Q: What does DFT-r2SCAN give for CaCuLa2 [P4mm]?
A: The shortest La–Cu bond length is 3.09 angstrom, the shortest Ca–Cu bond length is 3.15 angstrom and the La–La nearest-neighbor distance is 3.65 angstrom.

Task: estimate the r²SCAN+rVV10 result for ZnGa2Te2Se2 [P1].
Answer: calculated hydrostatic deformation potential of the lowest direct gap (dE/d ln V) -3.44 eV and bulk modulus B 41.1 GPa

Task: estimate the DFT-r2SCAN result for AgPd2Zn3 [P4/mmm].
Answer: stiffness coefficient c11 176 GPa, stiffness coefficient c12 104 GPa, stiffness coefficient c13 130 GPa, stiffness coefficient c33 136 GPa, stiffness coefficient c44 73.0 GPa and stiffness coefficient c66 52.1 GPa

Task: estimate the DFT-r2SCAN result for CuSnZr [P63mc].
Answer: calculated E_g^SOC 0.00 eV

Q: What does DFT-r2SCAN give for OSc4 [Cmce]?
A: The elastic shear modulus is 41.4 GPa, the Young's modulus is 106 GPa, the Poisson's ratio (μ) is 0.28, the mass density is 3.36 g/cm^3, the bulk modulus B is 79.9 GPa and the universal anisotropy is 0.67.

Task: estimate the DFT-r2SCAN result for Ga3Mg2Mn [Cmcm].
Answer: ρλ along the worst axis 34.9 ×10⁻¹⁶ Ω m²

Task: estimate the DFT-r2SCAN result for Ag2F6La [C2/m].
Answer: N(E_F) 0.39 per eV per atom

Q: What does DFT-r2SCAN give for Co7Sn6Y4 [Im-3m]?
A: The ⟨V_Bader⟩(Y) is 15.1 Å3, the ⟨V_Bader⟩(Co) is 16.5 Å3 and the ⟨V_Bader⟩(Sn) is 24.1 Å3.

Task: estimate the DFT-r2SCAN result for In2LaSr3 [Pmc21].
Answer: N(E_F) 1.10 per eV per atom

Task: estimate the DFT-r2SCAN result for Nb6RhZn [I4/mmm].
Answer: principal EFG component V_zz at the Rh site -1.81 ×10²¹ V/m², (V_xx − V_yy)/V_zz at the Rh site 0.00, principal EFG component V_zz at the Zn site -5.06 ×10²¹ V/m², (V_xx − V_yy)/V_zz at the Zn site 0.00, modulus of the zinc nuclear quadrupole coupling e²Qq/h 14.9 MHz and highest zero-field quadrupole resonance frequency of the Zn nuclei 4.48 MHz

Task: estimate the DFT-r2SCAN result for TaV2W3Mo6 [Cmmm].
Answer: modulus of the vanadium nuclear quadrupole coupling e²Qq/h 0.550 MHz and highest zero-field quadrupole resonance frequency of the V nuclei 0.117 MHz

Q: What does DFT-r2SCAN give for CrCsLiO4 [P21/c]?
A: The electron band mass is 16.00 m_e.

Q: What does r²SCAN+U give for K2O11ScU3 [C2/c]?
A: The principal EFG component V_zz at the K site is 0.61 ×10²¹ V/m², the (V_xx − V_yy)/V_zz at the K site is 0.37, the modulus of the potassium nuclear quadrupole coupling e²Qq/h is 0.893 MHz, the highest zero-field quadrupole resonance frequency of the K nuclei is 0.456 MHz, the principal EFG component V_zz at the Sc site is -3.53 ×10²¹ V/m² and the (V_xx − V_yy)/V_zz at the Sc site is 0.32.

Q: What does DFT-r2SCAN give for AgInZn4 [F-43m]?
A: The principal EFG component V_zz at the Ag site is 0.00 ×10²¹ V/m², the principal EFG component V_zz at the Zn site is -3.54 ×10²¹ V/m², the (V_xx − V_yy)/V_zz at the Zn site is 0.00, the modulus of the zinc nuclear quadrupole coupling e²Qq/h is 10.4 MHz, the highest zero-field quadrupole resonance frequency of the Zn nuclei is 3.13 MHz and the principal EFG component V_zz at the In site is 0.00 ×10²¹ V/m².

Q: What does DFT-r2SCAN give for LaYPd2 [Amm2]?
A: The real relative permittivity (n² − k²) at 633 nm is 1.1 and the optical dielectric constant (imaginary part, 633 nm) is 17.

Task: estimate the DFT-r2SCAN result for CoGeSc [Pnma].
Answer: average partial charge on scandium by Bader partitioning 1.55 e, average partial charge on cobalt by Bader partitioning -0.60 e and average partial charge on germanium by Bader partitioning -0.95 e

Task: estimate the DFT-r2SCAN result for Au2La4Pd5 [P2/m].
Answer: average partial charge on lanthanum by Bader partitioning 1.56 e, average partial charge on palladium by Bader partitioning -0.85 e and average partial charge on gold by Bader partitioning -1.00 e

Q: What does DFT-r2SCAN give for AcF4H [Cmcm]?
A: The average partial charge on actinium by Bader partitioning is 2.52 e, the average partial charge on hydrogen by Bader partitioning is 0.75 e and the average partial charge on fluorine by Bader partitioning is -0.82 e.

Q: What does r²SCAN+rVV10 give for BeHg3Se4 [I-42m]?
A: The stiffness coefficient c11 is 75.4 GPa, the stiffness coefficient c12 is 51.4 GPa, the stiffness coefficient c13 is 51.5 GPa, the stiffness coefficient c33 is 73.4 GPa, the stiffness coefficient c44 is 24.2 GPa and the stiffness coefficient c66 is 28.3 GPa.

Q: What does GW (G0W0@r²SCAN) give for CeLi8O6 [R-3]?
A: The Z(VBM) is 0.75 and the QP renormalization factor Z_CBM is 0.62.

Task: estimate the DFT-r2SCAN result for AlCaCu2 [R-3m].
Answer: compression modulus 62 GPa

Q: What does DFT-r2SCAN give for Y3Fe [Pnma]?
A: The shortest Y–Fe bond length is 2.73 angstrom.

Task: estimate the DFT-r2SCAN result for OsV [Pm-3m].
Answer: stiffness coefficient c11 464 GPa, stiffness coefficient c12 212 GPa and stiffness coefficient c44 154 GPa

Task: estimate the r²SCAN+rVV10 result for SrTe8Y6 [Fm-3m].
Answer: N(E_F) 0.33 per eV per atom

Task: estimate the r²SCAN+rVV10 result for CsI4K2Rb [P2/m].
Answer: convex hull distance ΔE_hull 17 meV atom⁻¹, E_coh per atom 2.87 eV atom⁻¹, mass density 3.50 g/cm^3 and formation energy per atom including spin-orbit coupling -1.694 eV atom⁻¹

Task: estimate the r²SCAN+U result for CuO24P6Sn2Ti3 [P1].
Answer: principal EFG component V_zz at the Cu site 27.7 ×10²¹ V/m², (V_xx − V_yy)/V_zz at the Cu site 0.19, modulus of the copper nuclear quadrupole coupling e²Qq/h 148 MHz and highest zero-field quadrupole resonance frequency of the Cu nuclei 74.2 MHz

Task: estimate the r²SCAN+SOC result for CoSb3 [Im-3].
Answer: hole-band spin splitting 0.00 meV, valence-band spin-splitting coefficient α 0.00 eV Å, magnitude of the conduction-band spin splitting 0.00 meV and conduction-band spin-splitting coefficient α 0.00 eV Å

Task: estimate the DFT-r2SCAN result for double perovskite Ba2DyO6Re.
Answer: shortest Re–O bond length 1.96 angstrom, shortest Dy–O bond length 2.23 angstrom and shortest Ba–O bond length 2.97 angstrom

Q: What does r²SCAN+rVV10 shifted to the HSE06 gap give for Bi2K3S6Tm [C2/m] (remark: 4f levels left out)?
A: The E_onset (direct absorption, α = 1/μm) is 3.30 eV, the calculated excess of the optical onset over the energy gap is 0.51 eV, the E_onset (direct absorption, α = 10/μm) is 3.38 eV, the coefficient of direct absorption for 589 nm light is 0.00 per μm and the theoretical maximum power conversion efficiency of a 0.5 μm thick solar cell from direct absorption is 2.2 %.

Task: estimate the r²SCAN+rVV10 result for C12H11N5O [P21].
Answer: elastic shear modulus 6.3 GPa, Young's modulus 16.5 GPa, Poisson's ratio (μ) 0.31, mass density 1.45 g/cm^3, bulk modulus B 13.5 GPa and universal anisotropy 3.9

Task: estimate the r²SCAN+rVV10 result for In2Sb3Sn [Cc].
Answer: average partial charge on indium by Bader partitioning 0.50 e, average partial charge on tin by Bader partitioning 0.38 e and average partial charge on antimony by Bader partitioning -0.46 e

Task: estimate the DFT-r2SCAN result for WPd2Ag [P4/mmm].
Answer: N(E_F) 0.47 per eV per atom